First-principles data

compound & space group & case & functional & remark & result \\
\hline
Cs2SrSn2Se4 & No. 12 & - & PBEsol+D3(BJ) & doubtful & harmonic mean of the directional hole effective masses 0.581 m_0 \\
CaZnAsH & R-3m & - & DFT-r2SCAN & - & harmonic mean of the directional hole effective masses 0.243 m_0 \\
MgZnSiO4 & No. 74 & - & DFT-PBEsol & doubtful & harmonic mean of the directional hole effective masses 2.280 m_0 \\
Pb4SnSSe4 & No. 12 & - & HISS & doubtful & harmonic mean of the directional hole effective masses 0.122 m_0 \\
MgV2Cl6 & No. 12 & - & HSE06+D3(BJ) & not the ground state; doubtful & harmonic mean of the directional hole effective masses 5.472 m_0 \\
Bi2Sb2S3Te3 & No. 6 & - & TASK & - & harmonic mean of the directional hole effective masses 0.235 m_0 \\
Hf3ZrN4O2 & No. 38 & - & mTASK & doubtful & harmonic mean of the directional hole effective masses 0.713 m_0 \\
GaAl2BN4 & No. 82 & - & WC & - & harmonic mean of the directional hole effective masses 0.618 m_0 \\
AgAs2 & No. 14 & - & DFT-r2SCAN & - & harmonic mean of the directional hole effective masses 0.405 m_0 \\
SiBiTe3 & P-31m & sheet, 2 layers & rVV10 & - & harmonic mean of the directional hole effective masses 0.576 m_0 \\
BaSrAl4S4Se4 & No. 21 & - & WC & - & harmonic mean of the directional hole effective masses 0.753 m_0; enthalpy of mixing ΔH_mix from the Cccm end members BaAl2S2Se2 and SrAl2S2Se2 2.614 meV per atom \\
Ca2MgMoO6 & No. 225 & - & DFT (LDA) & - & harmonic mean of the directional hole effective masses 1.226 m_0 \\
LaTlInBiSe4 & No. 10 & - & DFT-r2SCAN & - & harmonic mean of the directional hole effective masses 0.334 m_0; arithmetic mean of the Voigt and Reuss shear moduli 19.47 GPa; Young's modulus (Voigt–Reuss–Hill average) 49.94 GPa; enthalpy of mixing ΔH_mix from the P2/m end members LaIn2BiSe4 and LaTl2BiSe4 5.276 meV per atom; νH 0.282; longitudinal acoustic velocity (polycrystalline average) 3.127 km s⁻¹ \\
NbTeI3 & P2/c & sheet, 2 layers & r2SCAN+D3(BJ) & - & harmonic mean of the directional hole effective masses 1.001 m_0 \\
Pd2SiGeSe6 & No. 8 & - & r2SCAN+rVV10 & - & harmonic mean of the directional hole effective masses 1.221 m_0; median energy of optical transitions 3.774 eV; enthalpy of mixing ΔH_mix from the C2/m end members PdGeSe3 and PdSiSe3 0.797 meV per atom \\
Cs2HgSnTe4 & No. 121 & - & r2SCAN+D3(BJ) & - & harmonic mean of the directional hole effective masses 0.570 m_0 \\
InSbNb2O8 & C2 & - & DFT-r2SCAN & - & harmonic mean of the directional hole effective masses 1.189 m_0 \\
W2MoSeS3Te2 & No. 8 & - & rev-vdW-DF2 & - & harmonic mean of the directional hole effective masses 0.939 m_0; enthalpy of mixing ΔH_mix from the Cm end members W2MoS4Te2 and W2MoSe4Te2 -6.390 meV per atom \\
CrSeI & No. 11 & two-dimensional crystal, 1 layer & DFT (LDA) & doubtful & harmonic mean of the directional hole effective masses 1.420 m_0 \\
Bi5SbS4Te5 & No. 8 & - & HISS+SOC & doubtful: the gap is so narrow that the bands may be inverted & harmonic mean of the directional hole effective masses 0.230 m_0 \\
SnPb5SeTe2S3 & No. 6 & - & DFT-PBEsol & doubtful & harmonic mean of the directional hole effective masses 0.128 m_0 \\
Sn2PbCd2S5 & No. 12 & - & DFT-r2SCAN & - & harmonic mean of the directional hole effective masses 0.275 m_0 \\
CoRhTe2Br2 & No. 6 & - & LDA+U & doubtful & harmonic mean of the directional hole effective masses 1.051 m_0 \\
AgCuAl2Te4 & No. 121 & - & N12 & - & harmonic mean of the directional hole effective masses 0.230 m_0 \\